Calculated properties

formula & case & method & remark & result \\
\hline
amorphous SiO2 with 1.4 free OH per nm² & ligand transfer O* + CF4 → O-CF3* + F*, which hands F to a top Si atom (originally bonded to 4 O), 1.45 nm² cell & r2SCAN+rVV10 & not checked against measurements; one patch of a glass that a learned potential made; the site is in a strained three-membered ring; the surface is metastable, as it has a lower form & E_ads before reaction (negative = bound) -0.33 eV; reaction energy from the separated reactants to the product -1.05 eV; energy change of reaction from isolated reactants to product, best site found -2.08 eV \\
corundum (aluminium oxide) & Hf–C defect pair (Hf_Al–C_O), charge -1, atom: C with 3 Al at 1.85 to 1.94 Å and 1 Hf at 1.97 Å, part of the defect & r2SCAN ΔSCF & such values missed their lab check & initial-state C 1s binding-energy shift with respect to the C_Al defect with charge +1 -12.20 eV \\
layer of N adatoms on Al/Ni-terminated NiAl(110) & 5.7 N atoms per nm² & r2SCAN+rVV10 on rescaled rev-vdW-DF2 geometries & the same calculation in rev-vdW-DF2 missed its lab check on pure metals & average binding energy per N with μ_N = E(NH3, g) − (3/2) E(H2, g), negative if exothermic 0.78 eV \\
wurtzite-type Al0.75Sc0.25N with zinc substituted on 8.33% and titanium on 8.33% of the cation sites & cell and ions relaxed to zero stress, single Al28Sc12Ti4Zn4N48 SQS cell & HSE06 on r2SCAN+rVV10 geometries & this method missed its lab check & calculated energy band gap (counting any defect levels) 2.85 eV \\